First-principles data

compound; space group; functional; calculated band-gap energy [eV]
Ga7Ta8ReF48; P1; r2SCAN; 2.01